Calculated properties

Crystal  Space group  Case  Theory  Remark  Result
Au1 Cu2 Ge1 Te4  I-42m, #121  neutral V_Cu defect, 32-atom simulation cell, with respect to the elemental phases  HSE06  doubtful: it includes the strain energy of another functional's geometry  defect formation energy 1.17 eV
Cl2 Mo1 O2  Pmc2_1, #26  2D sheet, 1L  LDA  -  ionization energy 8.20 eV
YPd4Sb2  P42/mnm  neutral Sb vacancy, 28-atom cell  PBEsol  -  density of states within about 0.4 eV of the Fermi level 0.511 states/eV per atom
CaV2O5  P21/m  Na substituting for Ca, 1 in 4  PBEsol+DMFT  -  largest lasting moment of a d shell in the paramagnet 0.998 μB; largest instantaneous moment of a d shell 1.588 μB